First-principles data

## TaTiNb2O8 [No. 47]
optB86b-vdW results
remark: doubtful: it includes the strain energy of another functional's geometry
mixing enthalpy with respect to Pmmm TaNb3O8 and Pmmm TaTi3O8: 1.537 meV/atom